Simulation summary

The ligand transfer Cl* + Zn(C2H5)2 → C2H5* + ZnCl(C2H5), which hands C2H5 to a top Pd atom (originally bonded to 4 Cl) on alpha-PdCl$_2$(110) (cell area 1.55 nm²) was studied in r²SCAN+rVV10, where its C-Pd distance at the transition state (a bond that the reaction forms) equals 2.69 Å, its Zn-Cl distance at the transition state (a bond that the reaction forms) equals 2.72 Å, its Zn-C distance at the transition state (a bond that the reaction breaks) equals 1.99 Å, its Cl-Pd distance at the transition state (a bond that the reaction breaks) equals 2.84 Å and its lower bound on the transition state's imaginary frequency equals 83 cm-1.